DFT results

CsPbSeF (R-3m) was studied in r2SCAN+rVV10, where its electron effective mass equals 1.20 m_e.
Within r²SCAN, LiGaH3 (lithium gallium hydride) (P2_1/c) is found to have an electron effective mass of 0.73 m_e.